DFT results

Task: estimate the r2SCAN result for Sr2Ag(PO4)2 (C2/m).
Answer: lead of parallel spins over the best other order -44.8 meV per magnetic atom

Task: estimate the r2SCAN+U result for Ba₂O₆VW (Fm3̄m).
Answer: lead of parallel spins over the best other order -62.9 meV per magnetic atom

Task: estimate the r2SCAN result for ThMnNi4 (Cmmm).
Answer: lead of parallel spins over the best other order 60 meV per magnetic atom

Q: What does r2SCAN+U give for LiNiVF7 (C2)?
A: The lead of parallel spins over the best other order is -5 meV per magnetic atom.